DFT results

| Formula | Symmetry | Case | Theory | Remark | Result |
|---|---|---|---|---|---|
| TiCuAl | I4mm, #107 | - | DFT-r2SCAN | - | N(E) within ~0.4 eV of E_F 0.651 states/eV per atom |
| Hf2Zr4AgAu | P4/mmm, #123 | - | SCAN+rVV10 | - | N(E) within ~0.4 eV of E_F 0.833 states/eV per atom |
| HfZr5NbN7 | R3m, #160 | - | HISS | - | N(E) within ~0.4 eV of E_F 0.273 states/eV per atom |
| GeSi6C6Sn | Cm, #8 | Sn_i^0, 28-atom cell | DFT-HSE06 | - | N(E) within ~0.4 eV of E_F 0.125 states/eV per atom |
| Y3PBi2 | P-3m1, #164 | V_Y^0 (next to 3 Bi and 3 P), 24-atom cell | DFT-PBEsol | - | N(E) within ~0.4 eV of E_F 0.389 states/eV per atom |
| InBi | P-6m2 | Sn substituting for In, 1 in 18 | r2SCAN+SOC | doubtful: the cells may differ in a second way, such as a distortion that only some of them made, so their differences needn't come from the stated change | N(E) within ~0.4 eV of E_F 0.498 states/eV per atom |
| Sr2Ni4MgZn5 | Cmmm, #65 | - | r2SCAN-L | - | N(E) within ~0.4 eV of E_F 0.515 states/eV per atom; mixing energy relative to SrNi2Zn3 and SrNi2Mg3 in the P6/mmm structure -1.356 meV/atom |
| Rh4ScSn7 | Amm2 | far pair | DFT-HSE06 | - | N(E) within ~0.4 eV of E_F 0.333 states/eV per atom |
| CuCoCr4S8 | F-43m, #216 | H_i^0, 28-atom cell | mTASK | - | N(E) within ~0.4 eV of E_F 0.230 states/eV per atom; spin polarisation in the vicinity of the Fermi level 83.74 %; total magnetization of the cell 27 μ_B; maximum site-projected spin moment 3.384 μ_B |
| AuCuSn2 | R-3, #148 | - | r2SCAN+SOC | - | N(E) within ~0.4 eV of E_F 0.333 states/eV per atom |
| Ta4WTe10 | Cm, #8 | - | SG4 | - | N(E) within ~0.4 eV of E_F 0.612 states/eV per atom |
| MgZr6Sn | P-6m2, #187 | - | N12 | - | N(E) within ~0.4 eV of E_F 0.963 states/eV per atom |
| La12PdAuIn4 | P-62m, #189 | - | DFT-HSE06 | - | N(E) within ~0.4 eV of E_F 1.002 states/eV per atom; arithmetic mean of the Voigt and Reuss shear moduli 16.15 GPa; Hill Young's modulus E_H 42.50 GPa; elastic constant C11 59.59 GPa; elastic constant C12 24.77 GPa; elastic constant C13 32.60 GPa |
| ZrSbSe | C2/m, #12 | Pb_Sb, 1 in 10 | DFT-r2SCAN | - | N(E) within ~0.4 eV of E_F 0.213 states/eV per atom |
| D022 TiAl3 | I4/mmm | Sb substituting for Ti, 20% Sb | DFT-PBEsol | - | N(E) within ~0.4 eV of E_F 0.413 states/eV per atom |
| LaPtSn2 | P2_1/m, #11 | Bi_Sn (site 1 of 3), 1 in 16 | HSE12s | - | N(E) within ~0.4 eV of E_F 0.291 states/eV per atom |
| Ba2MgZn3Ga4 | P-4m2 | neutral Zn vacancy (5-fold site), 30-atom cell | DFT-PBEsol | - | N(E) within ~0.4 eV of E_F 0.554 states/eV per atom |
| ZrTa2MoC3 | Cm, #8 | - | r2SCAN+SOC | - | N(E) within ~0.4 eV of E_F 0.267 states/eV per atom |
| Ta2ReS5Se | Cm, #8 | S_i^0, 36-atom cell | r2SCAN+D3(BJ) | - | N(E) within ~0.4 eV of E_F 0.272 states/eV per atom |
| IrRhNi2 | I-4m2, #119 | - | BEEF-vdW | - | N(E) within ~0.4 eV of E_F 1.383 states/eV per atom |
| LaIr2Al3 | Cmcm, #63 | Al_i^0, 24-atom cell | DFT-r2SCAN | - | N(E) within ~0.4 eV of E_F 0.398 states/eV per atom |
| Nb2Mo4IrAl | Pm, #6 | Ir_Nb^0 (site 1 of 2), 32-atom cell | HSE03 | - | N(E) within ~0.4 eV of E_F 0.764 states/eV per atom |
| TaV3Te8 | R-3m | - | TM | - | N(E) within ~0.4 eV of E_F 0.648 states/eV per atom; spin polarisation in the vicinity of the Fermi level 44.18 %; maximum site-projected spin moment 1.375 μ_B |
| CrNi14Ga | P4/mmm, #123 | - | mBEEF | - | N(E) within ~0.4 eV of E_F 1.016 states/eV per atom; spin polarisation in the vicinity of the Fermi level -42.26 %; maximum site-projected spin moment 2.969 μ_B |